First-principles data

Calculations on an interfacial N dangling bond backed by two Al and one Ga, with F added, in Si3N4 on the polar faces of Al0.25Ga0.75N (in the Al0.25Ga0.75N, 1.0 Å away from interface 2 with Si3N4, nitrogen face (000-1)) with HSE (remark: one site in one model; the site was built around H, so may be tight; a lower structure may be missing; a nearby site is lower; a lower state of another sort isn't counted; not checked against measurements) yield a binding energy (positive if bound) relative to interstitial F 6.0 Å into the Al0.25Ga0.75N (Fermi level at the VBM of Al0.25Ga0.75N) of 3.43 eV.